DFT results

transition-state theory on optB88-vdW//r²SCAN+rVV10 run on OH-terminated amorphous SiO2 (4.1 OH nm⁻²), reaction O-H* + Hf(NMe2)4 → O-Hf(NMe2)3* + HNMe2 (Hf(NMe2)4 = tetrakis(dimethylamido)hafnium) at a full inhibitor layer of pivalic acid (bound by tBuCOOH + OH* → C5H9O2* + H2O; 2.8 per nm²), less one molecule per cell,, 1.45 nm² cell, gas at 10 Pa (remark: not checked against measurements; one patch of a glass that a learned potential made; the slab has a lower form; with estimated vibrations) finished: Arrhenius-form activation energy for release of the gaseous product from the surface at 250 °C = 0.66 eV, log10 k in s⁻¹ for the product desorption step at 250 °C = 10.5
r²SCAN with semicore states run on InGaZnO4 (amorphous, low density, 4.75 g/cm³), 24 Ga atoms, defect-free, quenched sample 6 (remark: such values missed their lab check; a learned potential made the glass) finished: site-averaged absolute value of C_Q for ⁷¹Ga (all Ga sites) = 19.3 MHz, ⟨abs(C_Q)⟩ of ⁷¹Ga over the 22 sites with 4 Ga–O bonds each = 19.7 MHz
PBEsol at r²SCAN's lattice run on monoclinic hafnium oxide (space group P2_1/c, No. 14), carbon substitutional on oxygen (CO), charge -2, at a 4-fold site of O, C1 symmetry, local vibrational mode: the only one (remark: its lab check passed, but had no case like this; may lie within the host's longitudinal optical band) finished: wave number within the harmonic approximation = 841 1/cm